Simulation summary

Mg4B2O3 [P-3m1]; DFT-r2SCAN; energy width ΔE of the transparent range above the lowest plasmon resonance: 0.35 eV; width of the photon-energy interval showing hyperbolic behaviour: 0.78 eV; C*_ab: 9; CIE L*: 57; a* (redness/greenness): -9; b* component in CIE L*a*b* color space: -3
K2C8Br [R-3m]; DFT-r2SCAN; energy width ΔE of the transparent range above the lowest plasmon resonance: 1.32 eV; width of the photon-energy interval showing hyperbolic behaviour: 1.45 eV; C*_ab: 63; CIE L*: 47; a* (redness/greenness): 48; b* component in CIE L*a*b* color space: 42
Li3MgHf8Zr4N16 [I4/mmm]; DFT-r2SCAN; energy width ΔE of the transparent range above the lowest plasmon resonance: 0.42 eV; width of the photon-energy interval showing hyperbolic behaviour: 0.00 eV; C*_ab: 23; CIE L*: 35; a* (redness/greenness): 14; b* component in CIE L*a*b* color space: -18
Mg3Ti3O2N4 [P-3m1]; DFT-r2SCAN; energy width ΔE of the transparent range above the lowest plasmon resonance: 0.12 eV; width of the photon-energy interval showing hyperbolic behaviour: 0.71 eV; C*_ab: 16; CIE L*: 41; a* (redness/greenness): 9; b* component in CIE L*a*b* color space: -14
Ca3YO4 [Pm-3m]; DFT-r2SCAN; energy width ΔE of the transparent range above the lowest plasmon resonance: 3.24 eV; width of the photon-energy interval showing hyperbolic behaviour: 0.00 eV; C*_ab: 105; CIE L*: 69; a* (redness/greenness): 21; b* component in CIE L*a*b* color space: 103
Li4Bi3 [Pmmm]; DFT-r2SCAN; energy width ΔE of the transparent range above the lowest plasmon resonance: 0.00 eV; width of the photon-energy interval showing hyperbolic behaviour: 0.91 eV; C*_ab: 2; CIE L*: 84; a* (redness/greenness): 2; b* component in CIE L*a*b* color space: 1
Sc3CO2 [Immm]; DFT-r2SCAN; energy width ΔE of the transparent range above the lowest plasmon resonance: 0.37 eV; width of the photon-energy interval showing hyperbolic behaviour: 0.00 eV; C*_ab: 19; CIE L*: 46; a* (redness/greenness): -15; b* component in CIE L*a*b* color space: -13
HfN [P6_3/mmc]; DFT-r2SCAN; energy width ΔE of the transparent range above the lowest plasmon resonance: 0.00 eV; width of the photon-energy interval showing hyperbolic behaviour: 0.00 eV; C*_ab: 8; CIE L*: 85; a* (redness/greenness): 0.00; b* component in CIE L*a*b* color space: 8
Sr2Hg2Nb3O10 [I4/mmm]; r²SCAN+rVV10; energy width ΔE of the transparent range above the lowest plasmon resonance: 0.74 eV; width of the photon-energy interval showing hyperbolic behaviour: 1.20 eV; C*_ab: 6; CIE L*: 40; a* (redness/greenness): -2; b* component in CIE L*a*b* color space: -6
In3O4 [Fd-3m]; r²SCAN+rVV10; energy width ΔE of the transparent range above the lowest plasmon resonance: 0.00 eV; width of the photon-energy interval showing hyperbolic behaviour: 0.00 eV; C*_ab: 41; CIE L*: 36; a* (redness/greenness): 31; b* component in CIE L*a*b* color space: 27
ZrNb3O8 [P-4m2]; DFT-r2SCAN; energy width ΔE of the transparent range above the lowest plasmon resonance: 1.94 eV; width of the photon-energy interval showing hyperbolic behaviour: 0.99 eV; C*_ab: 44; CIE L*: 62; a* (redness/greenness): 15; b* component in CIE L*a*b* color space: 41
Ba3LaZr2Ti2N8 [Cm]; r²SCAN+rVV10; energy width ΔE of the transparent range above the lowest plasmon resonance: 0.01 eV; width of the photon-energy interval showing hyperbolic behaviour: 0.13 eV; C*_ab: 7; CIE L*: 56; a* (redness/greenness): -5; b* component in CIE L*a*b* color space: -6
La4Se4I [I4/m]; r²SCAN+rVV10; energy width ΔE of the transparent range above the lowest plasmon resonance: 0.05 eV; width of the photon-energy interval showing hyperbolic behaviour: 0.00 eV; C*_ab: 8; CIE L*: 45; a* (redness/greenness): -3; b* component in CIE L*a*b* color space: 8
Y4ON3 [Pm-3m]; DFT-r2SCAN; energy width ΔE of the transparent range above the lowest plasmon resonance: 0.69 eV; width of the photon-energy interval showing hyperbolic behaviour: 0.00 eV; C*_ab: 27; CIE L*: 31; a* (redness/greenness): -2; b* component in CIE L*a*b* color space: -27
CsNa2As4 [P4/mmm]; DFT-r2SCAN; energy width ΔE of the transparent range above the lowest plasmon resonance: 0.09 eV; width of the photon-energy interval showing hyperbolic behaviour: 3.41 eV; C*_ab: 1; CIE L*: 86; a* (redness/greenness): 0.00; b* component in CIE L*a*b* color space: 0.0
Ta3NbS8 [Imm2]; DFT-r2SCAN; energy width ΔE of the transparent range above the lowest plasmon resonance: 0.00 eV; width of the photon-energy interval showing hyperbolic behaviour: 0.32 eV; C*_ab: 10; CIE L*: 56; a* (redness/greenness): 2; b* component in CIE L*a*b* color space: -9